When a B interstitial (B_{i}) in tetragonal ordered Mg0.5Zn0.5Se [P-4m2, #115] (alloy with an ordered atomic arrangement) is calculated with r²SCAN+rVV10, the shortest B–Se bond length, q = +3 is 2.11 Å, the shortest B–Zn bond length, q = +1 is 1.95 Å, the shortest B–Se bond length, q = 0 is 1.89 Å and the shortest B–Se bond length, q = -1 is 1.95 Å.